DFT results

Calculations on Ir(111) on CaMoO4(001) (scheelite structure) with r2SCAN+rVV10 (remark: this method failed a lab check: a work of adhesion's change between two substrates) yield a work of separation of 0.74 J/m², a work of adhesion (at most twice the metal's surface energy) of 0.74 J/m² and a contact angle of 138 degrees.
With r2SCAN+rVV10 with HSE06 band edges, we obtain for tetragonal TbPO$_4$(110) covered by monoclinic LaNbO$_4$(010) (remark: 4f levels left out) a valence offset (film less substrate) of 0.10 eV and a conduction offset (film less substrate) of -2.54 eV.
Calculations on crystalline Ru on amorphous Al2O3 with DFT (r2SCAN) (remark: a learned potential made the glass) yield a work function of the parted electrode of 4.978 eV and a unrelaxed work of separation of 1.302 J/m².
Calculations on the junction between PbHfO$_3$ and BaZrO$_3$ on LaInO$_3$(001) with a dielectric-dependent hybrid with spin–orbit coupling yield a hole barrier from the first layer into the second of 1.013 eV, a calculated first layer's gap of 3.333 eV and a calculated second layer's gap of 5.265 eV.
With r2SCAN+rVV10 with HSE06 band edges, we obtain for cubic YRh$_2$(100) on top of orthorhombic ZrO$_2$(100) (remark: this method failed a lab check: a barrier's change between two metals on one substrate) an electron barrier of 1.35 eV and a hole barrier of 4.16 eV.
Calculations on a Nb$_5$Si$_3$ contact to Si(100), with interfacial Y with DFT (r2SCAN) yield an interface energy of 1.04 J/m².
With DFT (r2SCAN), we obtain for C_Ge or C_Si at the SiO$_2$/Si$_{0.75}$Ge$_{0.25}$(001) interface (1.66×10¹⁴ atoms/cm²) (remark: an idealized interface; this method failed its lab check) a segregation energy (from the interior of Si0.75Ge0.25) of -0.95 eV and a potential step from the dopant (rise of SiO2's bands against Si0.75Ge0.25's) of 0.01 eV.
Calculations on the junction between In$_x$Al$_{1-x}$Sb (x = 0.875) and In$_{0.25}$Ga$_{0.75}$As$_{0.1875}$Sb$_{0.8125}$ on In$_{0.4375}$Ga$_{0.5625}$Sb(001) with HSE06 with spin–orbit coupling (remark: a layer has next to no gap) yield an electron barrier from the first layer into the second of -0.368 eV, a hole barrier from the first layer into the second of 0.026 eV, a calculated first layer's gap of 0.356 eV and a calculated second layer's gap of 0.013 eV.
Calculations on Ni3B on N-terminated diamond(001) with r2SCAN with HSE06 band edges (remark: this method failed its lab check) yield an electron barrier of 2.47 eV and a hole barrier of 2.82 eV.
Calculations on monolayer MoS$_2$ covered by amorphous Al$_{0.5}$Ti$_{0.5}$O$_{1.5}$N$_{0.17}$ with DFT (r2SCAN) (remark: a learned potential made the glass; this method failed its lab check) yield an insulator density of 3.185 g/cm³ and an insulator's optical permittivity of 3.924.
Calculations on P42/mnm TiO2(100) on P-6m2 WC(10-10) with r2SCAN+rVV10 (remark: this method missed its lab check) yield a static permittivity of the film's bulk crystal along the normal of 311 and an electronic permittivity of the film's bulk crystal along the normal of 6.61.
With r2SCAN+rVV10 with HSE06 band edges, we obtain for Fm-3m Ag(110) on P-1 HfZrO4(101) [baddeleyite (-101)] (remark: this method failed a lab check: a barrier's change between two metals on one substrate) an electron barrier of 1.63 eV and a hole barrier of 3.74 eV.
With r2SCAN+rVV10 with HSE06 band edges, we obtain for the 2D heterostructure SnSe$_2$/Mo$_x$W$_{1-x}$Te$_2$ (x = 0.5) (remark: unreliable, as it has next to no gap; this method failed a lab check: barrier for holes) a hole barrier from the lower sheet into the upper of 1.249 eV.
With r2SCAN+rVV10 with dielectric-dependent hybrid r2SCAN band edges, we obtain for tetragonal MgGeP$_2$(110) covered by tetragonal ZnSiAs$_2$(110) (remark: not checked against measurements) a valence offset (film less substrate) of 0.75 eV and a conduction offset (film less substrate) of 0.26 eV.
Calculations on I4/mmm WSi2(110) on P63/mmc BN(0001) with r2SCAN+rVV10 yield a shortest distance across of 3.41 Å and an interface dipole of 0.65 eV.
Calculations on a Mo$_2$C contact to Ga$_2$AsSb(110) with DFT (r2SCAN) yield an interface energy of 1.55 J/m².
Calculations on P-4m2 AlInP2(112) [zincblende (110)] on Fd-3m Si(110), fit 2 with r2SCAN+rVV10 yield a work of separation of 2.67 J/m², a shortest distance across of 2.27 Å and an interface dipole of -0.37 eV.
With DFT (r2SCAN), we obtain for a Nb$_4$N$_5$ contact to AlGaN$_2$(000$\bar{1}$) an interface energy of 0.99 J/m².
With r2SCAN+rVV10 with HSE06 band edges, we obtain for tetragonal ZrO$_2$(001) covered by tetragonal Ca$_2$ZnN$_2$(001) a valence offset (film less substrate) of 4.80 eV and a conduction offset (film less substrate) of 0.71 eV.
With r2SCAN+rVV10 with HSE06 band edges, we obtain for hexagonal WC(11$\bar{2}$0) on top of orthorhombic SrZnO$_2$(001) (remark: this method failed a lab check: a barrier's change between two metals on one substrate) an electron barrier of 0.69 eV and a hole barrier of 3.17 eV.
With r2SCAN+rVV10, we obtain for P-3m1 PtTe2(0001) on P42/mnm MgF2(101) (remark: this method failed a lab check: work of separation) a work of separation of 0.26 J/m².
With DFT (r2SCAN), we obtain for B substituting for Ge or Si at the CoSi$_2$(001)/Si$_{0.5}$Ge$_{0.5}$(001) interface (0.81×10¹⁴ atoms/cm²) (remark: another sort of site lies lower; the Fermi level reaches a band edge; an idealized interface; this method failed its lab check) a shift of the electron barrier (doped less clean) of 0.14 eV.
Calculations on orthorhombic MoO$_3$(100) on top of cubic AlAs(110) with r2SCAN+rVV10 yield a work of separation of 0.79 J/m², a shortest distance across of 1.79 Å and an interface dipole of 0.98 eV.
Calculations on crystalline Al$_3$Re on amorphous HfO$_2$, with 2 interfacial O atoms per nm² with DFT (r2SCAN) (remark: a learned potential made the glass) yield a work function of the parted electrode of 4.221 eV and a unrelaxed work of separation of 2.787 J/m².
With r2SCAN+rVV10, we obtain for Pnma Ir3Si4(100) on Pm-3m TlBr(100) a shortest distance across of 2.65 Å and an interface dipole of 1.43 eV.
Calculations on hexagonal CoSn(0001) on top of tetragonal CuPN$_2$(100) with r2SCAN+rVV10 yield a shortest distance across of 1.90 Å and an interface dipole of -0.70 eV.
With r2SCAN+rVV10 with HSE06 band edges, we obtain for tetragonal PbTiO$_3$(100) covered by cubic BAs(110) a valence offset (film less substrate) of 1.69 eV and a conduction offset (film less substrate) of 0.59 eV.
With r2SCAN+rVV10, we obtain for cubic Al(100) on top of orthorhombic Sr$_3$P$_4$(110) (remark: this method failed a lab check: work of separation) a work of separation of 0.96 J/m².
Calculations on orthorhombic Ag$_3$Sn(001) on top of rhombohedral RbHoSe$_2$(10$\bar{1}$4) with r2SCAN+rVV10 yield a shortest distance across of 2.72 Å and an interface dipole of 1.20 eV.
With r2SCAN+rVV10, we obtain for the 2D heterostructure SnS$_2$/TiNBr a binding energy of 11.35 meV/Å², a spacing of 3.419 Å and an interface dipole of 0.022 eV.
Calculations on cubic Pd(110) on top of orthorhombic YScO$_3$(100) with r2SCAN+rVV10 with HSE06 band edges (remark: this method failed a lab check: a barrier's change between two metals on one substrate) yield an electron barrier of 3.26 eV and a hole barrier of 3.05 eV.
Calculations on Fd-3m LaPt2(111) on Fm-3m Li2O(111) with r2SCAN+rVV10 yield a shortest distance across of 2.60 Å and an interface dipole of 2.55 eV.